Computed values

(1 0 0) Ni<sub>3</sub>Sn surface [Pmmn], thickness t = 6.4 Å by DFT (PBE) (remark: doubtful) → density of states within about 0.2 eV of the Fermi energy 1.222 states/eV per atom
(1 0 0) Co<sub>3</sub>Pd surface [Imm2], thickness t = 7.7 Å by DFT (PBEsol) → density of states within about 0.2 eV of the Fermi energy 1.087 states/eV per atom, spin polarization near E<sub>F</sub> -82.57 %, maximum local spin moment 2.015 μB
(10-10) ThNiIn surface [P-62m], thickness t = 6.3 Å by DFT (PBEsol) → density of states within about 0.2 eV of the Fermi energy 1.128 states/eV per atom
SrAl<sub>4</sub>, (100)-oriented film, thickness ≈ 9 Å by RPBE (remark: doubtful) → density of states within about 0.2 eV of the Fermi energy 0.407 states/eV per atom
CrSbS<sub>3</sub> [P3m1], free-standing 2D crystal, 2-layer by DFT (LDA) → density of states within about 0.2 eV of the Fermi energy 0.462 states/eV per atom, spin polarization near E<sub>F</sub> 87.13 %, maximum local spin moment 2.884 μB
(0001) C40 TaSi<sub>2</sub> surface, thickness t = 10.9 Å by DFT (PBE) → density of states within about 0.2 eV of the Fermi energy 0.680 states/eV per atom
(1 0 0) ZrTiN surface [Cmmm], thickness t = 6.9 Å by r²SCAN+SOC → density of states within about 0.2 eV of the Fermi energy 0.583 states/eV per atom
(0 1 0) TiMoGe<sub>2</sub> surface [P-6m2], thickness t = 4.5 Å by DFT (r2SCAN) → density of states within about 0.2 eV of the Fermi energy 0.932 states/eV per atom